{"compound": "rhombohedral Sc3MoO6 (scandium molybdenum oxide)", "space_group": "R-3", "system": "Va_{Mo}⁰, Mo-rich", "method": "r²SCAN+U", "formation energy E_f [eV]": 3.63}
{"compound": "trigonal MgSb4Se7", "space_group": "P-3m1", "system": "Va_{Sb}⁰, Sb-rich", "method": "r²SCAN+rVV10", "formation energy E_f [eV]": 1.05}
{"compound": "orthorhombic ThNb2N4 (thorium niobium nitride)", "space_group": "Cmcm", "system": "Va_{N}⁰, N-rich", "method": "DFT (r2SCAN)", "formation energy E_f [eV]": 2.84}
{"compound": "double perovskite Ca2MgIrO6", "system": "Va_{O}⁰, O-rich", "method": "DFT (r2SCAN)", "formation energy E_f [eV]": 3.26}
{"compound": "monoclinic Sc3Zr4N8 (scandium zirconium nitride)", "space_group": "C2/m", "system": "Va_{N}⁰, N-rich", "method": "DFT (r2SCAN)", "formation energy E_f [eV]": 2.62}
{"compound": "rhombohedral Ti4CN3", "space_group": "R-3m", "system": "Va_{N}⁰, N-rich", "method": "DFT (r2SCAN)", "formation energy E_f [eV]": 2.88}
{"compound": "CuHg2AlS4", "space_group": "I-4", "system": "neutral S vacancy, S-rich", "method": "hybrid DFT (HSE06)", "formation energy E_f [eV]": 2.21}
{"compound": "orthorhombic Mg4Te3Se", "space_group": "Pmn21", "system": "Va_{Mg}⁰, Mg-rich", "method": "r²SCAN+rVV10", "formation energy E_f [eV]": 4.44}
{"compound": "Li2Mn3Si3O10", "space_group": "C2/c", "system": "neutral O vacancy, O-rich", "method": "r²SCANh", "formation energy E_f [eV]": 5.60}
{"compound": "orthorhombic LaB2O4F", "space_group": "Pbca", "system": "Va_{B}⁰, B-rich", "method": "DFT (r2SCAN)", "formation energy E_f [eV]": 8.86}
{"compound": "La2Ag5Al5", "space_group": "Pmmm", "system": "neutral Al vacancy, Al-rich", "method": "DFT (PBEsol)", "formation energy E_f [eV]": 1.67}
{"compound": "Ti8C3N4", "space_group": "C2/m", "system": "neutral N vacancy, N-rich", "method": "DFT (r2SCAN)", "formation energy E_f [eV]": 3.15}
{"compound": "1:2 ordered perovskite barium calcium niobate", "system": "Va_{O}⁰, O-rich", "method": "DFT (r2SCAN)", "formation energy E_f [eV]": 6.33}
{"compound": "orthorhombic Mg2AsN3", "space_group": "Cmc21", "system": "Va_{Mg}⁰, Mg-rich", "method": "DFT (r2SCAN)", "formation energy E_f [eV]": 6.28}
{"compound": "wittichenite-type Cu3SbS3", "system": "Va_{S}⁰, S-rich", "method": "DFT (r2SCAN)", "formation energy E_f [eV]": 2.15}
{"compound": "trigonal BaAg2S2 (barium silver sulfide)", "space_group": "P-3m1", "system": "Va_{S}⁰, S-rich", "method": "r²SCAN+rVV10", "formation energy E_f [eV]": 3.03}
{"compound": "HfPtZn", "space_group": "Pnma", "system": "neutral Zn vacancy, Zn-rich", "method": "DFT (PBEsol)", "formation energy E_f [eV]": 1.54}
{"compound": "triclinic YMnW2O8 (yttrium manganese tungsten oxide)", "space_group": "P-1", "system": "Va_{Mn}⁰, Mn-rich", "method": "r²SCAN+U", "formation energy E_f [eV]": 1.42}
{"compound": "orthorhombic BaZrTe3 (barium zirconium telluride)", "space_group": "Pnma", "system": "Va_{Zr}⁰, Zr-rich", "method": "r²SCAN+rVV10", "formation energy E_f [eV]": 4.61}
{"compound": "RuIr2", "space_group": "Immm", "system": "neutral Ir vacancy, Ir-rich", "method": "DFT (r2SCAN)", "formation energy E_f [eV]": 2.30}
{"compound": "rhombohedral LaAgO2 (lanthanum silver oxide)", "space_group": "R-3m", "system": "Va_{O}⁰, O-rich", "method": "DFT (r2SCAN)", "formation energy E_f [eV]": 4.36}
{"compound": "orthorhombic La2ZnO4 (lanthanum zinc oxide)", "space_group": "Pnma", "system": "Va_{O}⁰, O-rich", "method": "DFT (r2SCAN)", "formation energy E_f [eV]": 4.51}
{"compound": "La4Ir6O19", "space_group": "I23", "system": "neutral O vacancy, O-rich", "method": "DFT (r2SCAN)", "formation energy E_f [eV]": 2.79}
{"compound": "Na3SbTe3", "space_group": "P213", "system": "neutral Te vacancy, Te-rich", "method": "r²SCANh", "formation energy E_f [eV]": 1.69}